DD-PBE0 on HSE06 geometries predicts that a vacancy of O next to a vacancy of O in monoclinic ZrO2 (space group P21/c) (charge +1, spin 1/2, on the O site with 4 Zr at a mean 2.21 Å and the O site with 3 Zr at a mean 2.09 Å, about C1 symmetry, nucleus: Zr with 7 O at 2.05 to 2.28 Å, 6.3 Å from the atom with the most spin) (remark: hardly checked against measurements for such a metal; the orbital term is left out, and may be large; the isotropic part lacks core polarization) has an axial ⁹¹Zr hyperfine coupling b (A∥ = a + 2b) of -0.53 MHz.